compound	symmetry	system	functional	surface energy [J/m²]
Mg4In2N	I41/amd	(110) surface, 6.2 Å film	GGA-PBEsol	1.04